DFT results

1. monoclinic cobalt platinum nickel silicide CoPtNi2Si4 [Pm], -0.8% strain applied along the [100] axis: DFT-PBE density of states N(E) averaged over approximately EF ± 0.2 eV 0.290 states/eV per atom, strain energy 0.382 meV per atom, uniaxial tensile stress (negative in compression) -1.384 GPa
2. orthorhombic InSbPAs [Pmm2]: WC density of states N(E) averaged over approximately EF ± 0.2 eV 0.300 states/eV per atom
3. TiSeTe, sheet, on the lattice of HfSeTe: DFT-PBEsol (remark: doubtful) density of states N(E) averaged over approximately EF ± 0.2 eV 0.286 states/eV per atom
4. cubic ZrAl intermetallic [Pm-3m], at the lattice parameters of ZrRh: revTPSS density of states N(E) averaged over approximately EF ± 0.2 eV 1.018 states/eV per atom, ⟨vF⟩ 3.575 10⁵ m/s
5. rocksalt vanadium(II) oxide [Fm-3m]: DFT (r2SCAN) density of states N(E) averaged over approximately EF ± 0.2 eV 1.178 states/eV per atom, ⟨vF⟩ 4.179 10⁵ m/s
6. rhombohedral hafnium niobium carbide Hf3Nb2C5 [R-3m], (0001) plane strained biaxially by +2.4%: DFT-PBE density of states N(E) averaged over approximately EF ± 0.2 eV 0.256 states/eV per atom
7. half-Heusler LiInGe [F-43m]: DFT (r2SCAN) (remark: doubtful) density of states N(E) averaged over approximately EF ± 0.2 eV 0.008 states/eV per atom
8. hexagonal Li2AsCl [P-6m2], at p = 8 GPa: DFT-PBEsol density of states N(E) averaged over approximately EF ± 0.2 eV 0.118 states/eV per atom
9. monoclinic hafnium titanium iridium silicide HfTiIr2Si4 [Pm], -1% strain applied along the [010] axis: DFT-PBEsol density of states N(E) averaged over approximately EF ± 0.2 eV 0.547 states/eV per atom, strain energy 0.739 meV per atom, uniaxial tensile stress (negative in compression) -1.434 GPa
10. orthorhombic Au2Cu2In3Sn intermetallic [Pmm2]: LDA (VWN) density of states N(E) averaged over approximately EF ± 0.2 eV 0.334 states/eV per atom
11. tetragonal ordered Sn0.5Ge1.5Pb [I-4m2], (001) plane strained biaxially by +0.75%: DFT-PBE density of states N(E) averaged over approximately EF ± 0.2 eV 0.160 states/eV per atom, strain energy 0.536 meV per atom, avg. in-plane stress (+ = tension) 0.401 GPa
12. orthorhombic ordered IrGe0.5Si0.5 [Pmn2_1]: DFT (r2SCAN) density of states N(E) averaged over approximately EF ± 0.2 eV 0.445 states/eV per atom
13. rhombohedral ordered InP0.75As0.25 [R-3m], (10-10) plane strained biaxially by -2.4%: DFT-PBEsol density of states N(E) averaged over approximately EF ± 0.2 eV 0.476 states/eV per atom, strain energy 10.20 meV per atom, avg. in-plane stress (+ = tension) -3.374 GPa
14. monoclinic platinum ruthenium nickel silicide PtRuNi2Si4 [Pm]: revPBE density of states N(E) averaged over approximately EF ± 0.2 eV 0.349 states/eV per atom
15. WCrTe4 [P-6m2]: rev-vdW-DF2 (remark: doubtful: the run may have ended in a false, metastable or unconverged electronic or spin state) density of states N(E) averaged over approximately EF ± 0.2 eV 0.409 states/eV per atom, near-EF spin polarization 68.27 %, largest atomic spin magnetic moment 2.291 μ_B
16. monoclinic bismuth vanadium sulfide BiVS4 [P2/m], +0.75% strain applied along the [010] axis: PBE+D3(BJ) (remark: doubtful: the average over energy may be far from the value at the Fermi level itself, and can even change the other way) density of states N(E) averaged over approximately EF ± 0.2 eV 0.350 states/eV per atom
17. cubic cobalt palladium germanide Co2PdGe [Fm-3m], at the lattice parameters of Co2NiGe: DFT (r2SCAN) density of states N(E) averaged over approximately EF ± 0.2 eV 0.787 states/eV per atom, ⟨vF⟩ 3.673 10⁵ m/s, near-EF spin polarization -56.48 %, largest atomic spin magnetic moment 1.378 μ_B
18. trigonal WTaS2Se2 [P3m1]: r2SCAN+rVV10 density of states N(E) averaged over approximately EF ± 0.2 eV 0.407 states/eV per atom
19. Bh-ordered PtCo, at p = 4 GPa: DFT-PBEsol density of states N(E) averaged over approximately EF ± 0.2 eV 0.975 states/eV per atom, ⟨vF⟩ 3.714 10⁵ m/s, near-EF spin polarization -63.59 %, largest atomic spin magnetic moment 1.876 μ_B; vs experiment: PtCo (CuAuI type, P4/mmm) at ambient pressure: ordered moment 1.6 μB (for Co, ordered)
20. monoclinic Zn2PbSn intermetallic [Pm]: DFT-PBE density of states N(E) averaged over approximately EF ± 0.2 eV 0.403 states/eV per atom, ⟨vF⟩ 11.08 10⁵ m/s
21. tetragonal lead niobium tin oxide Pb2NbSnO6 [P4/mmm]: DFT-PBEsol density of states N(E) averaged over approximately EF ± 0.2 eV 0.301 states/eV per atom
22. hexagonal Sc2In intermetallic [P6_3/mmc], at the lattice parameters of Y2In: PBE+rVV10L density of states N(E) averaged over approximately EF ± 0.2 eV 1.500 states/eV per atom
23. monoclinic Au2Ni3Sn2 intermetallic [Cm]: DFT-PBE density of states N(E) averaged over approximately EF ± 0.2 eV 0.652 states/eV per atom
24. hexagonal iron monosilicide [P6_3/mmc], NiAs-type starting geometry: TPSS density of states N(E) averaged over approximately EF ± 0.2 eV 0.650 states/eV per atom, ⟨vF⟩ 3.439 10⁵ m/s, near-EF spin polarization -29.07 %
25. orthorhombic tin lead germanide SnPbGe2 [Pmn2_1], -3% biaxial strain in (001), no Poisson relaxation: DFT-PBEsol density of states N(E) averaged over approximately EF ± 0.2 eV 0.096 states/eV per atom, strain energy 18.89 meV per atom, avg. in-plane stress (+ = tension) -3.609 GPa
26. orthorhombic tantalum niobium carbide TaNb2C3 [Immm], (100) plane strained biaxially by -1.2%: DFT-PBE density of states N(E) averaged over approximately EF ± 0.2 eV 0.333 states/eV per atom, strain energy 6.731 meV per atom, avg. in-plane stress (+ = tension) -7.960 GPa
27. cubic silver monofluoride [Pm-3m], (001) plane strained biaxially by +1%: SCAN (remark: doubtful) density of states N(E) averaged over approximately EF ± 0.2 eV 0.056 states/eV per atom
28. hexagonal Co3Ti3GeSi2 [P-62m], at p = 3 GPa: WC density of states N(E) averaged over approximately EF ± 0.2 eV 0.725 states/eV per atom
29. rhombohedral palladium platinum fluoride PdPtF6 [R-3]: revPBE density of states N(E) averaged over approximately EF ± 0.2 eV 1.179 states/eV per atom
30. germanium-IV: DFT (LDA) density of states N(E) averaged over approximately EF ± 0.2 eV 0.201 states/eV per atom
31. cubic Li2PtGa intermetallic [F-43m]: DFT (LDA) density of states N(E) averaged over approximately EF ± 0.2 eV 0.327 states/eV per atom, ⟨vF⟩ 8.848 10⁵ m/s
32. Mo2Co2NiSi4 [P3m1], +1.5% biaxial strain in the (0001) plane: DFT-PBE density of states N(E) averaged over approximately EF ± 0.2 eV 0.597 states/eV per atom